DFT results

r2SCAN gives HoFe2Si2 (I4/mmm) a bulk modulus B_0 of 132 GPa. r2SCAN predicts that Mg2BiN (Cmcm) has a theoretical density of 5.96 g/cc, a signed distance to the hull of all other phases (positive above) of 102 meV atom⁻¹, an atomization energy per atom of 3.17 eV/atom and an electronic density of states at the Fermi level N(E_F) of 0.23 per eV per atom.